DFT results

crystal & system & functional & remark & 0/-1 trap level above the Si0.25Ge0.75 valence band edge [eV] & distance below the Si0.25Ge0.75 CBM of the Fermi level at which charge states 0 and -1 have equal formation energy [eV] & (0/-1) charge transition level above the VBM of amorphous SiO2 [eV] & E_CBM(a-SiO2) − ε(0/-1) [eV] \\
\hline
near-interface Si vacancy, SiO2 on relaxed (001) Si0.25Ge0.75 & Si0.25Ge0.75 side of interface 1, d = 2.4 Å, NN = 2 Ge + 2 Si & DFT-HSE06 & one site in one model; includes a wider rearrangement of the stack; this method missed its lab check & 0.27 & 0.56 & 4.63 & 2.85 \\